Computed values

HSE06 on r2SCAN geometries gives an In atom (bonded to 5 O; 2.67 Å from the defect) at an O vacancy holding one H (charge +1; as H on metal; the missing O was bonded to 2 In and 1 Ga; nearest metals Ga at 1.5 Å, In at 2.2 Å, In at 2.7 Å, Ga at 3.5 Å and Ga at 3.6 Å) in amorphous InGaZnO4 quenched at 270 K/ps (remark: such values missed their lab check, which had only other elements; a learned potential made the glass) a quadrupole coupling C_Q of ¹¹⁵In of 180 MHz.